{"formula": "Hg3K6O", "sg": "C2/m", "case": "at 3 gigapascals", "xc": "DFT-PBEsol", "remark": "without LO-TO splitting", "highest-frequency Γ mode without LO–TO splitting [cm⁻¹]": 314}